Computed values

When AgI6LaLi2 in P-3m1 is calculated with PBEsol, the one-third of the trace of the high-frequency dielectric tensor is 3.123, the zero-frequency electronic refractive index (directional average) is 1.767 and the birefringence Δn (ne − no) is 0.090. We ran r²SCAN on LiGePSe in R3m and found that its density ρ is 3.661 g/cm3, its average nearest-neighbor distance is 2.346 Å, its a-axis lattice constant is 3.840 Å, its c-axis length is 20.20 Å and its average nearest-neighbor distance at the 4-coordinate Li site is 2.434 Å. We ran DD-r²SCANH on Ag2Au2O4PbSn in C2 ((001) plane strained biaxially by +1%, remaining dimensions unchanged) and found that its calculated smallest direct gap is 2.097 eV. We ran DD-RSH-CAM on Cd2Pb2SSe3 in Pm (shear strain of +1.2% between the [001] and [010] directions) and found that its calculated smallest direct gap is 1.064 eV. When In2Al2PSb3 in Pmm2 (on the lattice of In2Al2AsSb3) is calculated with HSE06, the calculated band gap is 0.92 eV. We ran LAK on A15 AuTa3 and found that its DOS near EF (about ±0.2 eV) is 1.236 states/eV per atom. When Mg5OSe4 in I-4m2 is calculated with MACE-MPA-0+D3(BJ) (machine-learned potential), the lowest q = 0 optical phonon frequency ν_opt (minus sign if imaginary) is 44.18 1/cm. We ran PBEsol on Ga2Se5 in I4/m and found that its one-third of the trace of the high-frequency dielectric tensor is 11.42 and its zero-frequency electronic refractive index (directional average) is 3.379. We ran PBEsol on Co2IrZn in P4/mmm (remark: without LO-TO splitting) and found that its ω_max(Γ) is 248 1/cm. We ran rVV10 on Ge2H6Ni in P-3m1 and found that its DOS near EF (about ±0.2 eV) is 0.250 states/eV per atom. We ran SevenNet-0 (machine-learned potential) on AgAcPH in P4/nmm and found that its E_f is -0.72 eV/atom. When Hf2PtV3 in R-3m (+1.5% axial strain in the [0001] direction) is calculated with PET-OMAD-S (machine-learned potential), the cell volume per atom is 16.0 Å³/atom.